Crystal & Space group & System & Theory & Remark & Result \\
\hline
Ti3VC2N2 & R-3m & -0.8% uniaxial strain along [0001] & DFT (PBE) & - & a-axis length 3.009 Å; length of lattice vector c 29.19 Å; calculated density 5.367 g/cm³; mean NN distance 2.109 Å; d$_{min}$(C–first shell) 2.097 Å; longest center-to-vertex distance in the C coordination polyhedron 2.115 Å \\
Cd$_{3}$B$_{2}$Sn$_{3}$C$_{2}$ & P$\bar{6}$m2 & - & revPBE & doubtful & density of states within about 0.2 eV of the Fermi energy 0.246 states/eV per atom \\
Mn$_{2}$Co$_{3}$Ni$_{3}$ & Pmm2 & - & DFT (PBEsol) & - & a-axis length 3.460 Å; cell parameter along the b axis 4.902 Å; length of lattice vector c 4.907 Å; calculated density 9.233 g/cm³; mean NN distance 2.424 Å; d$_{min}$(Ni–first shell) 2.421 Å \\
TiSSe & P$\bar{6}$m2 & ordering with P$\bar{6}$m2 symmetry, 50% of pairs unlike & PET-OMAD-S (machine-learned potential) & doubtful: it includes the strain energy of another functional's geometry & ΔE$_{f}$ -1.11 eV/atom \\